DFT results

r2SCAN predicts that amorphous InGaZnO$_{4}$ (quenching rate = 3 K/ps) with one O atom replaced by F (at an O site originally bonded to Ga at 1.82 Å, Zn at 1.91 Å, In at 2.07 Å) (remark: a learned potential made the glass; not checked against measurements; one site in one model) has a reaction energy of filling the O vacancy (negative if favourable) (from ½F2, charge 0 when empty and +1 when filled, Fermi level at the conduction band minimum) of -4.28 eV and a reaction energy of filling the O vacancy (negative if favourable) (from ½F2, charge +2 when empty and +1 when filled, Fermi level at the conduction band minimum) of -5.42 eV.
r2SCAN+rVV10 predicts that MgCp2 adsorbed on α-cristobalite SiO2(101) with 4.9 single silanols per nm² (coverage 0.61 per nm², intact) (remark: partly dissociated, with a bond stretched by over 18%) has a net Bader charge on the adsorbate of 0.11 e and a vacuum level shift on adsorption of 0.00 eV.